amorphous InGaZnO4 with 6.9 OH groups per square nanometer, reaction O-H* + HfCl4 → O-HfCl3* + HCl (first ligand exchange), lateral cell area of 1.16 nm²
functional: HSE06-D3(BJ)//r2SCAN+rVV10
remark: r2SCAN+rVV10 missed its lab check on barriers; a more strongly bound state lies off this path; one patch of a glass that a learned potential made
activation barrier (from the adsorbed state): 1.12 eV
overall barrier (largest rise from any state to a later one, desorption included): 1.34 eV

α-quartz silica, defect pair of H at an interstitial site and F at an interstitial site, charge -1, spin 1/2, about C1 symmetry, nucleus: O with 2 Si at 1.60 to 1.70 Å, 2.29 Å from the atom with the most spin
functional: HSE06
remark: this charge is never the stable one
isotropic ¹⁷O hyperfine coupling a: -31.0 MHz
axial ¹⁷O hyperfine coupling b (A∥ = a + 2b): -8.41 MHz
quadrupole coupling eQVzz/h of ¹⁷O: -4.97 MHz
field-gradient asymmetry η: 0.36
net spin on the atom (in its Voronoi cell): 0.046 electrons
net s spin on the atom (in its PAW sphere): 0.004 electrons